r2SCAN+rVV10 run on LiAgCdSiS4 (I-4) finished: mean atomic volume = 21.0 Å^3/atom
r2SCAN+rVV10 run on arsenic trisulfide(321) surface (Ia-3) finished: surface energy γ = 0.38 J m-2
r²SCAN run on Lu2Pt2O7 (Fd-3m), (111) surface (remark: may be polar) finished: surface energy γ = 1.79 J m-2
r²SCAN run on K8Ba8Nb7ReS32 (Pm) finished: enthalpy of formation = -1.63 eV per atom
r2SCAN+rVV10 run on Re3GeAs6 (I4/mmm) finished: enthalpy of formation = -0.14 eV per atom
r²SCAN run on AcAsSe (Pnma) finished: mean atomic volume = 28.6 Å^3/atom
r²SCAN run on CaY4N4 (P2/m) finished: incompressibility = 114 GPa
r2SCAN+rVV10 run on HgZnIn2Ga2Sn2As2P6 (P1) finished: enthalpy of formation = -0.27 eV per atom